We ran LDA on r2SCAN+rVV10 geometries on Al substituting for Hf at the 180° domain wall on (010) in ferroelectric orthorhombic (Pca2_1) Hf0.5Zr0.5O2 (with the tetragonal pattern reversed and the polar layers in register, which is locally Pbca, cations ordered in planes that alternate along c, at +1% biaxial strain across the polar axis, charge -1, defect at (0, 0, 0) of the non-polar parent's cell, one defect per 53 Å² of wall, wall moving with oxygen crossing the cation plane) (remark: not checked against measurements) and found that its barrier for the same area of wall without the defect is 0.783 eV. We ran HSE06 on r2SCAN+rVV10 geometries on Sc substituting for Al paired with O substituting for N at the 180° domain wall on (21-30) in wurtzite AlN (an IDB* with a kink every 2½ cells, whose step moves those kinks, charge +1, defect at (0.333, 0.667, 0) and (-0.333, 0.333, 0) of the non-polar parent's cell, one defect per 82 Å² of wall) (remark: not checked against measurements) and found that its barrier for the same area of wall without the defect is 1.011 eV.